DFT results

Al₂GaInSb₄ (Cm) by HSE06@PBE -> computed smallest direct gap 1.070 eV
CoAl3 (R-3m), (11-20) surface, 5.6 Å film by DFT (r2SCAN) -> density of states within about 0.2 eV of the Fermi level 0.499 states/eV per atom, spin polarisation near the Fermi level -18.69 %, largest spin moment on one atom 1.556 μB